At the r2SCAN with semicore states level, an O atom (bonded to 2 In, 1 Ga and 1 Zn at 1.83 to 2.28 Å) in amorphous In-Ga-Zn oxide (In:Ga:Zn = 1:4:1) (defect-free, quenched sample 7) (remark: such values missed their lab check; a learned potential made the glass) shows a ¹⁷O quadrupolar coupling constant C_Q of -3.29 MHz.

According to TASK on r2SCAN geometries, 4H-SiC (space group P6₃mc) with 0.781% of the Si atoms replaced by In (3.8×10²⁰ cm⁻³) (periodic supercell, dopant charge state q = 0, h site next to 4 C, undoped r2SCAN cell parameters, site point group 3m, SOC not included) (remark: not checked against measurements; another form is close in energy, and other methods may prefer it; its carriers are neither clearly free nor bound) has a CBM shift upon doping, with host-core alignment of 0.025 eV, a Bloch spectral weight of the CB edge of 98 %, a fraction of the conduction band edge state on indium of 0.5 % and a conduction band edge spin splitting (minority minus majority) of 0.001 eV.

According to r2SCAN+rVV10, Si2H6 on GaN(0001) with the top Ga atoms 75% OH- and 25% H2O-covered (coverage 0.95 × 10¹⁴ cm⁻², molecular state) (remark: not checked against measurements; the slab has an unscreened polarization field; the surface is metastable, as it has a lower form) has an E_slab+ads − E_slab − E_ads,free of -0.32 eV.

At the HSE06 level, the C interstitial near the Al2O3/4H-SiC(0001) interface (0.7 Å into the amorphous Al2O3 from interface 1, the Si face, (0001), of 4H-SiC against Al2O3, bonded to 1 C + 3 Si at charge +2, bonded to 4 Si at charge -2) (remark: one site in one model; includes a wider rearrangement of the stack; the defect moves or rebonds away from this site; not converged with the cell's size; its depth differs with its charge; this method missed its lab check) shows a Hubbard U of the defect level, U_eff, with q = 0 as the middle charge state of 1.00 eV.